crystal; symmetry; case; method; remark; result
RhRuCe; Imma, orthorhombic; -; r2SCAN meta-GGA; -; calculated bandgap 0.0 eV
Ti₃CSb(130) surface; Cmcm, orthorhombic; -; r2SCAN meta-GGA; on (130), next to Ti; "dissociation barrier of adsorbed H₂ (r2SCAN) 0.02 eV; r2SCAN saddle-point energy for H₂ dissociation -0.37 eV; r2SCAN dissociative adsorption energy of H₂ (adjacent fragments) -0.77 eV"
Co₂Ge(210) surface; Pnma, orthorhombic; -; r2SCAN meta-GGA; -; "ΔE_H* (r2SCAN) -0.52 eV; ΔE_N* (r2SCAN) -0.09 eV; difference in adsorption energies (H minus N) at the r²SCAN level -0.43 eV"
Ag₂SrSiS₄; I222, orthorhombic; -; r2SCAN meta-GGA; -; r2SCAN electronic dielectric constant 5.74
Au₇La₃Ge₄; C2/m, monoclinic; -; r2SCAN meta-GGA; -; bulk modulus B 102 GPa
Cu₂Ni₃Tb(11-22) surface; P6/mmm, hexagonal; nonmagnetic calculation; r2SCAN meta-GGA; -; E_surf 2.0 J/m2
AuCu3-type YIn3; Pm-3m; -; DFT-LDA; -; "ρ 7.84 g cm⁻³; decomposition energy ΔE_d (compound minus competing phases) -99 meV atom⁻¹; DOS at E_F 0.49 per eV per atom"
InZn₃CuS₅; C222₁, orthorhombic; -; r2SCAN meta-GGA; -; "ρ 4.40 g cm⁻³; decomposition energy ΔE_d (compound minus competing phases) 4 meV atom⁻¹; cohesive energy 3.38 eV per atom"
Ga₃RhY₄; Pmm2, orthorhombic; -; r2SCAN meta-GGA; -; "G 28 GPa; Young modulus 75 GPa"
In₃AsP₂; Cc, monoclinic; -; r2SCAN meta-GGA; -; "G 32 GPa; Young modulus 83 GPa"
Cd₁₄MgSc; P4/mmm, tetragonal; -; r2SCAN meta-GGA; -; "ρ 7.96 g cm⁻³; decomposition energy ΔE_d (compound minus competing phases) 28 meV atom⁻¹; cohesive energy 1.35 eV per atom; DOS at E_F 0.42 per eV per atom"
Fe₆BP(10-1) surface; C2, monoclinic; -; RPBE; on (10−1), next to Fe; "dissociative adsorption barrier of gas-phase N₂ (RPBE) 1.15 eV; RPBE activation energy for N₂* dissociation 1.51 eV; transition-state energy E_TS for dissociative adsorption of N₂ with the RPBE functional 1.153 eV; final-state energy E_FS for N₂ dissociation (adjacent fragments, RPBE) -0.80 eV"
Ga₈FeSc₂; P4/mmm, tetragonal; -; r2SCAN meta-GGA; -; energy cost of the most favourable interchange of two atoms of different species 1.62 eV
spinel CdLu₂Se₄; -; -; HSE06 hybrid DFT; -; "calculated E_g^dir 1.51 eV; calculated band-gap energy (incl. SOC) 1.34 eV"
Rb₂SeHI; P2₁/m, monoclinic; -; G₀W₀@r2SCAN (with r2SCAN's spin-orbit coupling added); -; "calculated lowest direct energy gap at the G0W0 level including spin–orbit interaction 5.49 eV; calculated difference between the direct and fundamental band gaps (G0W0+SOC) 0.00 eV"
Fe7Ni2; P-3m1; -; r2SCAN meta-GGA; -; average volume per atom 12 Å^3/atom
Al₄FeMn; P4/mmm, tetragonal; -; r2SCAN meta-GGA; -; energy cost of the most favourable interchange of two atoms of different species 0.31 eV
NbTi₃C₄; Cmmm, orthorhombic; -; r2SCAN meta-GGA; -; bulk modulus B 276 GPa
V₃₂N₃(103) surface; P2/m, monoclinic; -; r2SCAN meta-GGA; -; E_surf 2.9 J/m2
P4O8; C2/c; (130) surface; r2SCAN+rVV10; -; E_surf 0.2 J/m2
Zr₃CSb; Cmcm, orthorhombic; -; r2SCAN meta-GGA; -; "G 82 GPa; Young modulus 205 GPa"
AuPN₂; Fdd2, orthorhombic; -; r2SCAN meta-GGA; -; net spin moment 0.0 Bohr magnetons per atom
CuNb₄Si; P4/mcc, tetragonal; -; DFT (PBEsol); -; average volume per atom 16 Å^3/atom
HfBe₈Ag₁₆Si₇Te₃₂; I-4, tetragonal; -; HSEsol; -; "calculated band-gap energy (incl. SOC) 1.59 eV; ρ 5.93 g cm⁻³; decomposition energy ΔE_d (compound minus competing phases) 20 meV atom⁻¹"